Calculated properties

With PBEsol on rescaled r²SCAN geometries, we obtain for (001) cleavage through a layer of substitutional As on Si sites in moly disilicide (space group I4/mmm, #139) (C11b, As areal density 2.44 atoms/nm², i.e. 1 per 4 primitive cells of the cleavage plane, no net charge, cleavage between layers separated by 1.33 Å, symmetric Si termination) (remark: not checked against measurements) a change in the rigid work of separation per As atom (from the pure crystal's) of -1.47 eV, a peak traction (in rigid separation, estimated at r2SCAN's peak opening) of 33.3 GPa and a relative change in the peak traction (from the pure crystal's, estimated at r2SCAN's peak opening) of -7.1 %.